First-principles data

With r2SCAN, we obtain for MgHg2SeTe2 (space group P3m1) (+0.75% shear strain between [0001] and [11-20]) a mean nearest-neighbor separation of 2.716 Å, a smallest first-neighbour distance of tellurium of 2.781 Å and a maximum distance from Te to its first-shell neighbors of 2.838 Å.

With PBE, we obtain for an atomically thin sheet of Fe<sub>2</sub>AsI (in-plane uniaxial ε = +0.5%, ⊥ shortest lattice translation) a mean nearest-neighbor separation of 2.513 Å, a thickness d from the bottommost to the topmost atom of 3.671 Å, a smallest first-neighbour distance of iodine of 2.755 Å, a maximum distance from I to its first-shell neighbors of 2.755 Å and a transverse in-plane strain ε<sub>trans</sub> of -0.260 %.

Calculations on TiSn3S3Se5 (space group Pm) (on the lattice of ZrSn3S3Se5) with PBE+D3(BJ) yield a mean nearest-neighbor separation of 2.595 Å and an average distance from the Ti site to its 6 nearest neighbors of 2.552 Å.

With PBEsol, we obtain for an atomically thin sheet of WSSe (ε = +1.5% along the shortest lattice translation, zero transverse strain) a mean nearest-neighbor separation of 2.441 Å, a thickness d from the bottommost to the topmost atom of 3.225 Å, a smallest first-neighbour distance of tungsten of 2.404 Å and a maximum distance from W to its first-shell neighbors of 2.526 Å.

Calculations on scandium mononitride (ScN) (space group P6<sub>3</sub>mc) (constrained to the InN lattice) with LDA yield a mean nearest-neighbor separation of 2.129 Å and an average distance from the Sc site to its 4 nearest neighbors of 2.141 Å.

Calculations on Ga<sub>5</sub>Al<sub>3</sub>Se<sub>8</sub> (space group P3m1) ((0001) in-plane biaxial strain of +3%, no out-of-plane cell relaxation) with PBE+D3(BJ) yield a mean nearest-neighbor separation of 2.497 Å, a smallest first-neighbour distance of gallium of 2.462 Å and a maximum distance from Ga to its first-shell neighbors of 2.518 Å.

Calculations on Ti<sub>4</sub>NbN<sub>5</sub> (space group R-3m) (uniaxial ε_[0001] = +3%, ε<sub>⊥</sub> = 0) with LDA yield a mean nearest-neighbor separation of 2.118 Å, a smallest first-neighbour distance of titanium of 2.101 Å and a maximum distance from Ti to its first-shell neighbors of 2.117 Å.

With rVV10, we obtain for GeSb<sub>2</sub>SeTe<sub>3</sub> (space group R3m) ((0001) in-plane biaxial strain of -1.5%, no out-of-plane cell relaxation) a mean nearest-neighbor separation of 2.951 Å, a smallest first-neighbour distance of antimony of 2.862 Å and a maximum distance from Sb to its first-shell neighbors of 3.208 Å.